First-principles data

defect complex of an O vacancy and 2 N substituted for 2 adjoining O in the vicinity of the a-SiO2–a-InGaZnO4 interface (structural model 2), 6.6 angstroms inside the InGaZnO4 (amorphous) from interface 1
functional: HSE06
remark: one site in one model; the defect moves or rebonds away from this site
spin-only total magnetic moment of the supercell, charge state +2: 0.00 Bohr magnetons

gas-phase abstraction Ir(MeCp)(cod) + H → Ir(cyclo[CH2CH2CHCHCH2CHCHCH])(MeCp) + H2, cod: 1,5-cyclooctadiene
functional: ωB97X-D3(BJ)
molar reaction entropy ΔrS at T = 298 K and p = 1 bar: 27.8 J/(mol K)
vibrational zero-point term in ΔrH: -12.0 kJ/mol

BH2OH on Mo(110)
functional: RPBE//rev-vdW-DF2
remark: the same calculation in rev-vdW-DF2 missed its lab check on binding energies
ΔG_ads (harmonic approximation, 200 °C, 10 Pa): -0.18 eV
ΔG_ads (harmonic approximation, 300 °C, 10 Pa): 0.09 eV
ΔG_ads (harmonic approximation, 400 °C, 10 Pa): 0.35 eV

cubic AlSb, Sn-for-Sb substitution (Sn_Sb)
functional: r2SCAN+rVV10
Bader charge on Sn for defect charge state q = -1: -1.95 e

alpha-quartz SiO2, defect pair of a vacancy on the O sublattice and a vacancy on the Si sublattice (V_O–V_Si), overall spin moment 1 μB when the defect charge is +1, 0 μB when it is 0
functional: HISS
remark: one charge is never the lowest (negative U); such values missed their lab check
luminescence band width at 0 K for capture of an electron by the defect with charge +1: 0.77 eV

amorphous In-Ga-Zn oxide (In:Ga:Zn = 5:1:3), O atom (bonded to 3 In at 2.11 to 2.16 Å), defect-free, quenched sample 2
functional: r2SCAN
remark: such values missed their lab check; a learned potential made the glass
¹⁷O C_Q: 3.91 MHz
EFG asymmetry parameter η: 0.82

amorphous In-Zn-O with In:Zn = 5:1, O atom (bonded to 3 In and 1 Zn; to 4 In and 1 Zn without the defect; 2.93 Å from the defect) at interstitial H (charge -1; as a hydroxyl; nearest metals Zn at 2.4 Å, Zn at 2.5 Å, In at 2.7 Å, In at 2.7 Å and In at 3.5 Å)
functional: LAK on r2SCAN geometries
remark: such values missed their lab check; a learned potential made the glass; it may ionize in a larger cell; metals trap two of the electrons, and in HSE06 such forms are almost never as stable as charge +1; includes a lasting rearrangement of the glass; the sign means little, as η is near 1
¹⁷O C_Q: -1.16 MHz

gaseous Al(CH3CH(CH2)CH3)2(dmap), 10 Pa in 100 Pa of N2, dmap: 1-dimethylamino-2-propoxide
functional: unimolecular rate theory on ωB97M(2)//PBE0-D3(BJ)
remark: the same calculation in ωB97M-V missed its lab check on main-group rates
log10(k_tot/s⁻¹) for one-step unimolecular decomposition at 100 °C: -12.2
log10(k_tot/s⁻¹) for one-step unimolecular decomposition at 200 °C: -6.9
log10(k_tot/s⁻¹) for one-step unimolecular decomposition at 300 °C: -3.3
log10(k_tot/s⁻¹) for one-step unimolecular decomposition at 400 °C: -0.9
temperature where the summed rate of all one-step unimolecular decomposition channels equals 0.01 s⁻¹: 350 °C

CH2CHCH(CH2)O(ads) → CH2CHCHCH2(ads) + O(ads) on the Ir(111) surface
functional: RPBE//rev-vdW-DF2
forward activation barrier from the adsorbed reactant: 1.11 eV

amorphous Ga-Zn-O with Ga:Zn = 1:5, Zn atom (neighbours O at 1.95, 1.96, 1.98 and 2.12 Å; nearest metal Zn at 2.75 Å; 2.27 Å from the defect) at an O vacancy (charge +1; the missing O was bonded to 1 Ga and 3 Zn; nearest metals Ga at 1.8 Å, Zn at 2.3 Å, Zn at 2.3 Å, Zn at 2.4 Å and Zn at 3.5 Å)
functional: HSE06 on r2SCAN geometries
remark: not checked against measurements; a learned potential made the glass; the isotropic part lacks core polarization; this form is never the stable one in HSE06
A_iso(⁶⁷Zn): -1.5 MHz
⁶⁷Zn hyperfine principal value (smallest in magnitude): 1.4 MHz
⁶⁷Zn hyperfine tensor eigenvalue of second-largest magnitude: -2.3 MHz
largest-magnitude principal value of the ⁶⁷Zn hyperfine tensor: -3.5 MHz

H-saturated Si(100)-2×1 (two H per dimer, one on each Si), band of the rock of CH3 bonded to N (the 3rd highest in wavenumber of 3 such; 4 modes per cell) at the reacting site after the step Si-H* + HfCp(NMe2)3 → Si-Hf(C5H5)(NMe2)2* + HNMe2, in-plane cell area of 1.2 nm²
functional: r2SCAN+rVV10
remark: not checked against measurements; this method's intensities are noisy on Si and Ge, and weak ones by twofold or more; the product may have lower forms
IR intensity per cell with the field normal to the surface: 1.7 km/mol

bare (110) face of RuAl, surface Ru atom (bonded to 6 Al and 4 Ru, and to 2 C of the adsorbate; 0.2 Å above the adsorbate-free surface's top heavy atom) beside reacted MgCp2 (split into C5H5Mg (on Al and Ru) and C5H5 (on Ru)), surface coverage 1.00 nm⁻²
functional: PBEsol ΔSCF on r2SCAN+rVV10 geometries
remark: its lab check passed, but had no case like this; other products may be lower
ΔBE(Ru 3d5/2) vs. the substrate peak: 0.29 eV